monoclinic HfO2 in P21/c, Si on Hf's site next to a vacancy of O, on the O site with 3 Hf neighbours at a mean 2.08 Å, net spin 0 μB at charge -2 and 1 μB at charge -3, in a metastable form at charge -3
functional: HSE
remark: it has rearranged away from the named sites; one charge is never the lowest (negative U); such energies were too low in their lab check
vertical electron photoionization energy of the defect in charge state -3: 1.35 eV

beta-gallium oxide in C2/m, #12, arsenic atom occupying a gallium lattice site (As_Ga), Ga site in a shell of 4 O, mean radius 1.84 Å, charge states +2 and +1 with net moments of 0 μB and 1 μB respectively
functional: HSE
remark: one charge is never the lowest (negative U); such energies were too low in their lab check
vertical electron photoionization energy of the defect in charge state +1: 2.74 eV

HZO in Pc, #7, complex of hydrogen at an interstitial site and a tungsten atom occupying a hafnium lattice site (H_i–W_Hf), total magnetic moment 2 μB for q = +1 and 1 μB for q = 0, metastable configuration at q = 0
functional: HISS
remark: such values missed their lab check
vertical electron photoionization energy of the defect in charge state 0: 2.18 eV

monoclinic zirconia in P21/c, #14, palladium atom occupying a zirconium lattice site (Pd_Zr), total magnetization (μB): 1 for q = -3, 0 for q = -4
functional: HISS
remark: it has rearranged away from the named sites; a lower electronic state was found; such values missed their lab check
vertical electron photoionization energy of the defect in charge state -4: 2.60 eV

diamond cubic silicon in Fd-3m, #227, complex of oxygen at an interstitial site and platinum at a substitutional site (O_i–Pt_Si), total magnetization (μB): 0 for q = 0, 1 for q = -1
functional: r²SCAN
remark: such energies were too low in their lab check
vertical electron photoionization energy of the defect in charge state -1: 0.16 eV
E_em for hole capture at q = -1 (vertical, if radiative): 0.61 eV

zinc-blende GaAs in F-43m, As on Ga's site next to a vacancy of Ga, net spin 0 μB at charge -1 and 1 μB at charge -2
functional: DD-r2SCAN
remark: such values missed their lab check
vertical electron photoionization energy of the defect in charge state -2: 0.35 eV
E_em for hole capture at q = -2 (vertical, if radiative): 1.00 eV
E_abs for hole photoemission to the valence band from q = -1 (vertical): 1.33 eV

hexagonal gallium nitride, complex of hydrogen at an interstitial site and an aluminum atom occupying a gallium lattice site (H_i–Al_Ga), total magnetization (μB): 1 for q = 0, 0 for q = -1
functional: r²SCAN
remark: one charge is never the lowest (negative U); the pair isn't bound at some charges; such energies were too low in their lab check
vertical electron photoionization energy of the defect in charge state -1: 1.79 eV
E_em for hole capture at q = -1 (vertical, if radiative): 0.57 eV

rutile titanium dioxide, manganese atom occupying a titanium lattice site (Mn_Ti), total magnetization (μB): 4 for q = +1, 3 for q = 0
functional: HISS
remark: the same atoms are lower as another defect; depends on the cell's size; the host also self-traps holes; such values missed their lab check
E_abs for hole photoemission to the valence band from q = +1 (vertical): 2.16 eV

corundum (alumina), rhenium atom occupying an aluminum lattice site (Re_Al), total magnetization (μB): 1 for q = -1, 0 for q = -2
functional: r²SCAN
remark: such energies were too low in their lab check
vertical electron photoionization energy of the defect in charge state -2: 2.01 eV
E_em for hole capture at q = -2 (vertical, if radiative): 5.14 eV

low quartz (silica), complex of an oxygen vacancy and a carbon atom occupying a silicon lattice site (V_O–C_Si), total magnetic moment 0 μB for q = -2 and 1 μB for q = -3, metastable configuration at q = -2
functional: r²SCAN
remark: it has rearranged away from the named sites; an unsure charge correction; such energies were too low in their lab check
vertical electron photoionization energy of the defect in charge state -3: 2.47 eV
E_em for hole capture at q = -3 (vertical, if radiative): 4.14 eV